tungsten(IV) sulfide, knocked-on tungsten atom, 2H, 6-fold S-coordinated PKA, 150 atoms, T = 0 K, r2SCAN+rVV10 lattice constants, PKA direction [-1 0.73 0.27 -0.02] at 55° to a bond, impact parameter 0.8 Å on the W atom 3.1 Å ahead, one run, E_PKA = 51.4 eV / r2SCAN (remark: not checked against measurements) / potential energy over the perfect crystal's (at the trajectory's highest frame) 39.12 eV
Si2N2O, recoiling O atom, sinoite structure, axes c < b < a, bonded to 2 Si, 200-atom cell at 0 K, kicked along [-0.15 1 0.99], 64° from pointing at a bonded neighbour, on a line that passes 0.7 Å from the O atom 3.3 Å ahead, one trajectory after a recoil of 15.7 eV / r2SCAN molecular dynamics / potential energy over the perfect crystal's (at 28.48 fs) 10.26 eV / potential energy over the perfect crystal's (at 41.82 fs) 12.33 eV / potential energy over the perfect crystal's (at 62.89 fs) 12.89 eV / potential energy over the perfect crystal's (at 93.68 fs) 11.96 eV / potential energy over the perfect crystal's (at 138.55 fs) 11.32 eV / potential energy over the perfect crystal's (at 209.64 fs) 10.75 eV
moly disulfide, knocked-on sulfur atom, 2H, 3-fold Mo-coordinated PKA, 150 atoms, T = 0 K, r2SCAN+rVV10 lattice constants, PKA direction [0.7 0.3 -1 0.48] at 31° to a bond, impact parameter 0.8 Å on the S atom 4.4 Å ahead, one run, E_PKA = 51.4 eV / r2SCAN molecular dynamics / potential energy over the perfect crystal's (at 38.92 fs) 18.91 eV / potential energy over the perfect crystal's (at 58.26 fs) 30.47 eV / potential energy over the perfect crystal's (at 87.22 fs) 37.43 eV / potential energy over the perfect crystal's (at 134.12 fs) 33.92 eV / potential energy over the perfect crystal's (at 197.11 fs) 33.70 eV / potential energy over the perfect crystal's (at 296.11 fs) 26.00 eV